First-principles data

At the r2SCAN level, B on Si's site with added H near the interface of pseudomorphic Si0.75Ge0.25 on Si(001) (7.6 Å into the Si0.75Ge0.25 from interface 1) (remark: one site in one model; not checked against measurements) shows a H BE w.r.t. isolated atom (Fermi level at Si₀.₇₅Ge₀.₂₅ VB maximum, positive = bound) of 1.89 eV, a H binding energy E_b (free-atom reference, positive if bound, E_F at Si₀.₇₅Ge₀.₂₅ midgap) of 1.61 eV and a BE w.r.t. free H atom (positive = bound, E_F at Si₀.₇₅Ge₀.₂₅ CB edge) of 1.33 eV.
At the HISS level, the P vacancy-H complex in the near-interface region of Al₂O₃ on In-terminated (001) InP (2.0 Å into the InP from interface 1, the upper cation-terminated (001) face of InP against Al2O3) (remark: one site in one model; includes a wider rearrangement of the stack; not checked against measurements) shows a detachment energy of hydrogen as a free atom, with the charge state staying at +1 of 1.28 eV, a detachment energy of hydrogen as a free atom, with the charge state staying at 0 of 2.55 eV and a BE w.r.t. free H atom (positive = bound, E_F at InP CB edge) of 2.39 eV.
At the r2SCAN level, (V_O + H) near the interface of GaN(0001) with overlying Al₂SiO₅ (1.1 Å into the amorphous Al2SiO5 from interface 2, the N face, (000-1), of GaN against Al2SiO5) (remark: one site in one model; not checked against measurements) shows a detachment energy of hydrogen as a free atom, with the charge state staying at +1 of 3.71 eV and a BE w.r.t. free H atom (positive = bound, E_F at GaN CB edge) of 2.62 eV.
At the r2SCAN level, an interfacial N dangling bond backed by two Ga and one Al, with H added, in Si₃N₄ on the polar faces of Al₀.₂₅Ga₀.₇₅N (1.1 Å into the Al0.25Ga0.75N from interface 2, the N face, (000-1), of Al0.25Ga0.75N against Si3N4) (remark: one site in one model; a lower structure may be missing; not checked against measurements) shows a detachment energy of hydrogen as a free atom, with the charge state staying at 0 of 4.81 eV, a H BE w.r.t. isolated atom (Fermi level at Al₀.₂₅Ga₀.₇₅N VB maximum, positive = bound) of 4.81 eV, a H binding energy E_b (free-atom reference, positive if bound, E_F at Al₀.₂₅Ga₀.₇₅N midgap) of 4.44 eV and a BE w.r.t. free H atom (positive = bound, E_F at Al₀.₂₅Ga₀.₇₅N CB edge) of 2.99 eV.
At the HSE06 level, V_O–H complex near the a-Al₂O₃/a-InGaZnO₄ interface (0.4 Å into the amorphous Al2O3 from interface 2) (remark: one site in one model; the defect moves or rebonds away from this site; an unsure charge correction; a lower structure may be missing; the passivant doesn't stay bonded at the defect; its depth differs with its charge; not checked against measurements) shows a H binding energy with E_F at midgap of a-InGaZnO₄ (free-atom reference, positive = bound) of 4.20 eV and an E_bind of H (isolated-atom reference, positive = stable against loss of the atom), E_F at the amorphous InGaZnO₄ CBM of 2.89 eV.
According to HISS, an arsenic dangling bond with three Ga neighbours plus an added H atom, near the interface of a HfO₂ on GaAs(110) stack (1.1 Å into the GaAs from interface 2, the lower (110) face of GaAs against HfO2) (remark: one site in one model; a lower structure may be missing; not checked against measurements) has a detachment energy of hydrogen as a free atom, with the charge state staying at 0 of 3.08 eV, a H BE w.r.t. isolated atom (Fermi level at GaAs VB maximum, positive = bound) of 3.08 eV, a H binding energy E_b (free-atom reference, positive if bound, E_F at GaAs midgap) of 2.59 eV and a BE w.r.t. free H atom (positive = bound, E_F at GaAs CB edge) of 1.78 eV.
At the HSE06 level, an O vacancy with added H near the interface of SiO2 on the polar faces of 4H-SiC (model 3) (0.8 Å into the amorphous SiO2 from interface 1, the Si face, (0001), of 4H-SiC against SiO2) (remark: one site in one model; the carrier is trapped on other atoms nearby; its depth differs with its charge; not checked against measurements) shows a detachment energy of hydrogen as a free atom, with the charge state staying at -1 of 1.98 eV.
According to HISS, N on Si's site with added H near the interface of SiO2 on Si0.75Ge0.25(001) strained to Si (3.8 Å into the Si0.75Ge0.25 from interface 1) (remark: one site in one model; not checked against measurements) has a detachment energy of hydrogen as a free atom, with the charge state staying at -1 of 2.36 eV.
According to HISS, an As vacancy with added H near the interface of Al2O3 on cation-terminated In0.5Ga0.5As(001) (4.9 Å into the In0.5Ga0.5As from interface 1, the upper cation-terminated (001) face of In0.5Ga0.5As against Al2O3) (remark: one site in one model; includes a wider rearrangement of the stack; not checked against measurements) has a detachment energy of hydrogen as a free atom, with the charge state staying at +1 of 2.15 eV, a detachment energy of hydrogen as a free atom, with the charge state staying at 0 of 2.91 eV, a H BE w.r.t. isolated atom (Fermi level at In₀.₅Ga₀.₅As VB maximum, positive = bound) of 2.89 eV, a H binding energy E_b (free-atom reference, positive if bound, E_F at In₀.₅Ga₀.₅As midgap) of 2.47 eV and a BE w.r.t. free H atom (positive = bound, E_F at In₀.₅Ga₀.₅As CB edge) of 2.68 eV.
At the HSE06 level, a complex of one oxygen vacancy and one added hydrogen atom near the boundary between an amorphous Al₂O₃ film and bixbyite-phase In₂O₃(001) (5.2 Å into the amorphous Al2O3 from interface 1) (remark: one site in one model; the defect moves or rebonds away from this site; a lower structure may be missing; the passivant doesn't stay bonded at the defect; includes a wider rearrangement of the stack; its depth differs with its charge; not checked against measurements) shows a detachment energy of hydrogen as a free atom, with the charge state staying at +2 of -0.38 eV.
At the r2SCAN level, W_Zn-H complex near the a-Al₂O₃/a-InGaZn₄O₇ interface (0.0 Å into the amorphous Al2O3 from interface 1) (remark: one site in one model; the passivant doesn't stay bonded at the defect; a lower electronic state wasn't relaxed; its depth differs with its charge; not checked against measurements) shows a detachment energy of hydrogen as a free atom, with the charge state staying at +1 of 1.59 eV.
According to r2SCAN, Ge on Ga's site with added H near the interface of Si3N4 on the polar faces of GaN (3.2 Å into the GaN from interface 1, the Ga face, (0001), of GaN against Si3N4) (remark: one site in one model; the passivant doesn't stay bonded at the defect; its depth differs with its charge; not checked against measurements) has a detachment energy of hydrogen as a free atom, with the charge state staying at +1 of 0.73 eV.
At the HSE06 level, V_O–H complex near the a-HfO₂/a-SiO₂ interface (0.8 Å into the amorphous SiO2 from interface 1) (remark: one site in one model; a nearby site is lower; a lower state of another sort isn't counted; the passivant doesn't stay bonded at the defect; not checked against measurements) shows a binding energy E_b referenced to an isolated H atom, positive for a bound state, for the Fermi level at the valence band maximum of amorphous HfO₂ of 4.90 eV.